{"compound": "monoclinic ZrTi2WC4", "space_group": "C2/m, #12", "method": "SevenNet-l3i5 (machine-learned potential)", "lowest optical phonon at the zone centre (negative if imaginary) [cm⁻¹]": 105.7}
{"compound": "Ru9Al", "space_group": "P-6m2", "method": "SevenNet-0 (machine-learned potential)", "lowest optical phonon at the zone centre (negative if imaginary) [cm⁻¹]": 22.84}
{"compound": "tetragonal Ba2OPo", "space_group": "P4/nmm, #129", "method": "PET-MAD-S 1.6 (machine-learned potential)", "lowest optical phonon at the zone centre (negative if imaginary) [cm⁻¹]": 52.50}
{"compound": "rhombohedral HgCdSeTe", "space_group": "R3m, #160", "method": "PBEsol", "lowest optical phonon at the zone centre (negative if imaginary) [cm⁻¹]": 23.51}
{"compound": "Cr2Co3Cu", "space_group": "P4/mmm", "method": "SevenNet-0 (machine-learned potential)", "lowest optical phonon at the zone centre (negative if imaginary) [cm⁻¹]": 80.83}
{"compound": "cubic Ba4Fe", "space_group": "Pm-3m, #221", "method": "MACE-MPA-0 (machine-learned potential)", "lowest optical phonon at the zone centre (negative if imaginary) [cm⁻¹]": 25.06}
{"compound": "orthorhombic Hf4C3N", "space_group": "Cmmm, #65", "method": "MACE-MPA-0 (machine-learned potential)", "lowest optical phonon at the zone centre (negative if imaginary) [cm⁻¹]": 114.7}
{"compound": "trigonal CdHg5S5Se", "space_group": "P3m1, #156", "method": "r²SCAN", "lowest optical phonon at the zone centre (negative if imaginary) [cm⁻¹]": 16.18}
{"compound": "Rh2Cu3Pt3", "space_group": "C222", "method": "PBEsol", "lowest optical phonon at the zone centre (negative if imaginary) [cm⁻¹]": 86.11}
{"compound": "Au2Cu3NiGa2", "space_group": "Amm2", "method": "MACE-MPA-0 (machine-learned potential)", "lowest optical phonon at the zone centre (negative if imaginary) [cm⁻¹]": 32.27}
{"compound": "MnRuCo3Ni3", "space_group": "Amm2", "method": "PET-OMat-S (machine-learned potential)", "lowest optical phonon at the zone centre (negative if imaginary) [cm⁻¹]": 118.5}
{"compound": "tetragonal LaPtAuPb2", "space_group": "P4/nmm, #129", "method": "PET-MAD-S 1.6 (machine-learned potential)", "lowest optical phonon at the zone centre (negative if imaginary) [cm⁻¹]": -34.30}